| Formula | Symmetry | Theory | ΔE_f [eV atom⁻¹] |
|---|---|---|---|
| monoclinic Be2Si2P3Sb | C2 | DFT-HSE06 | -0.29 |
| Rb2CsTcO4 | I-4 | DFT-PBEsol | -1.56 |
| tetragonal WHf2 | I4/mmm | rMS-RPBEl | 0.12 |
| chalcopyrite ZnSiSb2 | - | DFT-r2SCAN | -0.02 |